Simulation summary

formula; space group; case; method; result
CaAg2GeSi; I4mm; (100) surface, 4.3 Å film; PBEsol; "⟨d_NN⟩ 2.546 Å; distance between the top and bottom atomic planes of the slab 3.124 Å; shortest interatomic distance d_min 2.388 Å"
Ir3Pt3Rh2; C222; -; LDA; density of states within about 0.4 eV of the Fermi energy 1.292 states/eV per atom